tetragonal Al₅AgTa₂ (P4/mmm, no. 123); r²SCAN+rVV10+SOC (remark: doubtful: it includes the strain energy of another functional's geometry); heat of formation: -0.10 eV per atom
trigonal SnZrHfC (P3̄m1, no. 164); r²SCAN+SOC; heat of formation: -0.89 eV per atom
orthorhombic Lu₂Ba₂O₅ (Ima2, no. 46); r²SCAN+D3(BJ)-ATM; heat of formation: -3.41 eV per atom
rhombohedral In₆BAs₇ (R3m, no. 160); N12; heat of formation: 0.01 eV per atom
rhombohedral WTl₆O₁₂ (R3̄, no. 148); SCAN+rVV10; heat of formation: -1.13 eV per atom
hexagonal MoZrTi₂N₄ (P6̄m2, no. 187); PET-OMAD-S (machine-learned potential); heat of formation: -1.39 eV per atom
SrScAs (P4/nmm); LDA; heat of formation: -0.96 eV per atom
Rb2AgAuTe2 (P-6m2); MACE-MPA-0 (machine-learned potential); heat of formation: -0.69 eV per atom
tetragonal Al₂ZnZr (P4/mmm, no. 123); PBEsol; heat of formation: -0.50 eV per atom
ZrSi2C3 (Pmm2); PET-MAD-S 1.6 (machine-learned potential); heat of formation: -0.10 eV per atom
Sr2MgAl2In (Cm); HSE06; heat of formation: -0.29 eV per atom
Mg2ScTaO6 (R3); r2SCAN; heat of formation: -3.28 eV per atom
MoSi2-type PdTi₂ (I4/mmm, no. 139); rMS-RPBEl; heat of formation: -0.49 eV per atom
BaAl2Si2O8 (P-3); MACE-MPA-0 (machine-learned potential); heat of formation: -3.19 eV per atom [observed: BaAl2Si2O8 (phase not stated): formation enthalpy = -4222.1 kJ/mol (298 K)]
Sr3ZrAl2O9 (P-3m1); HSE06; heat of formation: -2.80 eV per atom
hexagonal CdZr₂C (P6₃/mmc, no. 194); r2SCAN; heat of formation: -0.66 eV per atom